DFT results

r²SCAN gives HgSr₂O₂Br₂ (C2/m) a C44 of 17.2 GPa, a C55 of 16.0 GPa, a C66 of 8.5 GPa, a C15 of 1.7 GPa, a C25 of -0.7 GPa and a C35 of 1.6 GPa.
r²SCAN predicts that Cs₂S₅O₁₆ (P2₁) has a C46 of 1.3 GPa.
r2SCAN+rVV10 predicts that Sc₂MgTe₄ (Fd-3m) has a K/G of 3.01, a speed of sound (longitudinal) of 3.86 km s⁻¹, a shear wave velocity of 1.86 km s⁻¹, an average sound speed v_avg of 2.09 km s⁻¹, a Debye temperature θ_D of 197 K and a minimum phonon thermal conductivity of 0.42 W/(m·K).
HSE06 gives Li4ZnNpO6 (C2) a theoretical direct band gap of 4.00 eV.
r2SCAN+rVV10 gives AcCs₃O₃ (Imma) an electron effective mass for density of states calculations of 0.43 m_e, an effective density of states at the conduction band edge at room temperature of 7.1e+18 cm⁻³, an energy offset of the second conduction band from the first of 0.65 eV, a hole effective mass m_h* of 1.6 m_e, an effective hole mass for density of states calculations of 2.1 m_e and an effective density of states at the valence band edge at room temperature of 7.6e+19 cm⁻³.
r²SCAN predicts that MgSc₂SiC (P4/mmm) has a mean imaginary part of the interband dielectric function from 800 to 2500 nm of 15.
r2SCAN+U gives CrCuF₆ (P-1) an atomic volume of 11.7 Å³/atom.
r2SCAN+rVV10 predicts that Nb₂CrTe₆ (P-1) has an orbital-resolved DOS at E_F for Nb 4d (eV⁻¹ per Nb atom) of 0.85, an orbital-resolved DOS at E_F for Cr 3d (eV⁻¹ per Cr atom) of 0.19, an orbital-resolved DOS at E_F for Te 5s (eV⁻¹ per Te atom) of 0.005 and an orbital-resolved DOS at E_F for Te 5p (eV⁻¹ per Te atom) of 0.21.